Within rev-vdW-DF2, CHOH(ads) → CH(ads) + OH(ads) on Ru(10-11) (remark: this method missed its lab check) is found to have an activation barrier relative to the adsorbed reactant of 0.27 eV. Within RPBE//rev-vdW-DF2, MoF6* → MoF5* + F* on the Si-terminated (10-11) surface of hexagonal MoSi2 (remark: the surface itself rearranges) is found to have an activation barrier relative to the adsorbed reactant of 0.85 eV and an apparent activation energy relative to the gas-phase reactant of -0.10 eV. Within r2SCAN+rVV10//rev-vdW-DF2, Rh(CH3)(CO)2(ads) → Rh(CO)2(ads) + CH3(ads) on Rh(211) (remark: the same calculation in rev-vdW-DF2 missed its lab check; the slab's lower magnetic state isn't used) is found to have an activation barrier relative to the adsorbed reactant of 0.04 eV. MoO2I2* → MoO2I* + I* on Mo(110) was studied in RPBE//rev-vdW-DF2 (remark: it probably has a faster way to split), where its activation barrier relative to the adsorbed reactant equals 0.33 eV and its apparent activation energy relative to the gas-phase reactant equals -3.69 eV. Within r2SCAN+rVV10//rev-vdW-DF2, CH2NC(CH3)NCH(ads) → CH2NC(CH3)NC(ads) + H(ads) on Ni-terminated δ-Ni2Si(100) (axes b < a < c) (remark: the same calculation in rev-vdW-DF2 missed its lab check) is found to have an activation barrier relative to the adsorbed reactant of 0.60 eV. Within RPBE//rev-vdW-DF2, the reaction AlH2Cl* → AlH2* + Cl* on Ir(111) (remark: a bond is so stretched that an adsorbate may be little more than its pieces; the barrier may be far too high, as the path may not begin at the reactant's lowest pose) is found to have an activation barrier relative to the adsorbed reactant of 1.59 eV. Within r2SCAN+rVV10//rev-vdW-DF2, the fragmentation of surface-bound Ta(CH3C(CH2)(CH3)N) into adsorbed atomic tantalum and adsorbed CH3C(CH2)(CH3)N on the silicon-terminated TaSi2(10-12) facet (remark: the same calculation in rev-vdW-DF2 missed its lab check; the saddle has no imaginary mode on a rigid slab; the surface itself rearranges) is found to have an activation barrier relative to the adsorbed reactant of 1.75 eV. B–H bond cleavage in adsorbed BH on W(110), leaving B* and H* was studied in RPBE//rev-vdW-DF2, where its activation barrier relative to the adsorbed reactant equals 0.58 eV. SiHF* → SiF* + H* on the Si-terminated C54-TiSi2(111) surface was studied in rev-vdW-DF2 (remark: this method missed its lab check; the surface itself rearranges), where its activation barrier relative to the adsorbed reactant equals 0.58 eV. the decomposition of chemisorbed or physisorbed CH3CCH2 to surface-bound CH3CCH and H on Ni/Si-terminated NiSi(111) was studied in optB88-vdW//rev-vdW-DF2 (remark: the same calculation in rev-vdW-DF2 missed its lab check), where its activation barrier relative to the adsorbed reactant equals 1.43 eV. the dissociation of adsorbed HCO into adsorbed CH and O on Mo/N-terminated β-Mo2N(001) was studied in rev-vdW-DF2 (remark: this method missed its lab check), where its activation barrier relative to the adsorbed reactant equals 1.20 eV. Ta(NH3)F4* → TaF4* + NH3* on TaN(10-11) (ε phase, N-term.) was studied in r2SCAN+rVV10//rev-vdW-DF2 (remark: the same calculation in rev-vdW-DF2 missed its lab check; the barrier may be too low, as DFT didn't follow the whole path), where its activation barrier relative to the adsorbed reactant equals 0.72 eV.